Computed values

crystal	space group	functional	a-axis refractive index at 589 nm	b-axis refractive index at 589 nm	refractive index along the c axis at 589 nm
Mg3K2GeAs4	C222, No. 21	r²SCAN+rVV10 shifted to the HSE06 gap	2.84	2.59	2.82
GaNa3Br4	Cmmm, No. 65	r²SCAN+rVV10 shifted to the HSE06 gap	1.95	1.94	1.93